Calculated properties

With r²SCAN ΔSCF on HSE06 geometries, we obtain for a Si atom (bonded to 3 C at 1.90 to 1.95 Å and 1 Si at 2.51 Å; 1.9 Å from the defect's centre; 3.2 Å into the 4H-SiC from the interface at the Si face (0001) of 4H-SiC) at a C vacancy (charge -2; 1.3 Å into the 4H-SiC from the interface at the Si face (0001) of 4H-SiC) in a stack of SiO$_2$ on 4H-SiC(0001) and (000-1) (remark: atoms' shifts narrowly missed their lab check; one small model of the interface; the frozen core made Si's shifts 12% too large in test molecules) a Si 2p core-level shift (CLS) referenced to the same atom in the defect-free cell of -1.95 eV.

With rev-vdW-DF2, we obtain for SiH$_2$Cl$_2$* → SiHCl$_2$* + H* on Si-terminated CoSi$_2$(111) with 4.0 Cp nm⁻² preadsorbed (1.49 nm² surface supercell) (remark: this method missed its lab check on clean surfaces' barriers; the layer has a lower arrangement that the search missed; the layer rearranges into a higher form than its reference, and a lower one may exist; the clean surface's cell may differ in width; the clean surface's value is doubtful) a transition-state energy relative to that on the clean surface, both referenced to the gas phase of 0.76 eV.

Calculations on the F-Ca pair (F$_{\mathrm{i}}$–Ca$_{\mathrm{Ga}}$) in wurtzite GaN in P6$_3$mc (charge -2, Cs symmetry, local vibrational mode: the 7th highest of 8 found about its light atoms, in a phonon gap) with DFT-r2SCAN (remark: its lab check passed, but had no case like this; further local modes may be missing) yield a harmonic vibrational wavenumber of 387 cm⁻¹.

With B3LYP-D4/C-PCM, we obtain for the Ge–H bond of the SiGe model cluster Ge(SiH$_3$)$_3$–H oxidized by aqueous CH3C(O)OOH in the presence of HF (3 more explicit waters, c(etchant) = 1 mol/L, etchant preassembled, oxidation in one step) (remark: this method missed its lab check; B3LYP-D4 and ωB97M-V disagree, so the saddle may be misplaced; ωB97M-V's barriers for Ge and SiGe are far above those from measured etch rates) a Gibbs free energy rise ΔG (25 °C, between the two barrier-defining points of ωB97M-V) of 90.2 kJ mol⁻¹.

With rev-vdW-DF2, we obtain for the H$_2$O$_2$/Pt(111) adsorption system (remark: this method missed its lab check on binding energies; some starts fell apart, so it may be short-lived) a harmonic-oscillator adsorption free energy at 10 Pa, 200 °C of 0.61 eV, a harmonic-oscillator adsorption free energy at 10 Pa, 300 °C of 0.83 eV and a harmonic-oscillator adsorption free energy at 10 Pa, 400 °C of 1.05 eV.

Calculations on a substitutional fluorine impurity (F_O) in an amorphous oxide of Ga and Zn in the atomic ratio 1:2 (fourfold O site in the pristine host, with Ga at 1.89 Å and Zn at 1.96, 2.01 and 2.02 Å) with HISS (remark: a learned potential made the glass; not checked against measurements; one site in one model) yield a Fermi level, counted upwards from the conduction band minimum, at which the ion takes two electrons and parts into a neutral O vacancy and a distant ion (charge +1) of 0.06 eV.

With DFT-r2SCAN, we obtain for a vacancy of Ti in rutile TiO2 in P42/mnm (net spin 1 μB at charge -1 and 0 μB at charge -2, in a metastable form at charge -2) (remark: one charge is never the lowest (negative U); depends on the cell's size; such barriers missed their lab check, and real ones can be far lower) a classical activation energy for electron capture at charge -1, from the CC diagram of 0.00 eV.

With rev-vdW-DF2//r²SCAN+rVV10, we obtain for the reaction GeH4 → GeH3* + H* (dissociative adsorption) on clean Ta(110) (surface cell area 1.23 nm²) (remark: not checked against measurements; other bonds change too) a product energy referenced to the separated reactants of -4.16 eV.